First-principles data

Crystal  Symmetry  Theory  Remark  Excess enthalpy over a mechanical mixture of F-43m AlN and F-43m InN [meV per atom]
ordered Al0.5In0.5N  P-4m2, #115  hybrid DFT (HSE06)  doubtful: it includes the strain energy of another functional's geometry  64.21